DFT results

Within MACE-MPA-0 (machine-learned potential), hexagonal Ni6CSn2 (P-62m) is found to have an E_f of 0.1 eV/atom.
Within DFT (PBE), SiGeC14 (Imm2) is found to have an E_f of 0.6 eV/atom.
trigonal GaAl2NAs2 (P3m1) was studied in DFT (PBE), where its E_f equals -0.3 eV/atom.
Within DFT (LDA), trigonal AuSn (P3m1) (remark: doubtful: it includes the strain energy of another functional's geometry) is found to have an E_f of 0.0 eV/atom. Experiment gives AuSn (nickel arsenide structure, P63/mmc) a formation enthalpy of -31 kJ/mol, or -0.16 eV/atom.
Within RPBE, rhombohedral zinc germanium nitride (R3m) is found to have an E_f of 0.1 eV/atom.
Within DFT (r2SCAN), cubic vanadium nitride (Fm-3m) is found to have an E_f of -1.2 eV/atom. Experimentally, VN (Fm-3m) has a formation enthalpy of -1.12 eV/atom (298 K).
orthorhombic ZrHf3O8 (Immm) was studied in DFT (PBEsol), where its E_f equals -3.6 eV/atom.
Within SevenNet-l3i5 (machine-learned potential), rhombohedral PbMgSeTe (R3m) is found to have an E_f of -0.7 eV/atom.
Within DFT (PBEsol), tetragonal Ba3Y2O5F2 (I4/mmm) is found to have an E_f of -3.4 eV/atom.
Within DFT (r2SCAN), orthorhombic TaWMoN3 (Amm2) is found to have an E_f of -0.7 eV/atom.
Cu4ScGa3O8 (P-3m1) was studied in DFT (PBEsol), where its E_f equals -1.6 eV/atom.
Within PET-OMAD-S+D3(BJ) (machine-learned potential), orthorhombic AlB3N2P2 (Pmm2) is found to have an E_f of -0.2 eV/atom.